a Ge dangling bond (backed by two Ge and one O) near the interface of GeO2 on Ge(001), 0.9 Å into the Ge from interface 1, total charge 0, reaction: Ge-H + NH3 → Ge-NH2 + H2 by r2SCAN meta-GGA (remark: one path at one site in one model; the bonds that change differ from those named; an end point may not be fully relaxed; may include a change elsewhere in the stack; not checked against measurements) -> energy of the final state relative to the neutral passivated site alone and NH3 in the gas -0.06 eV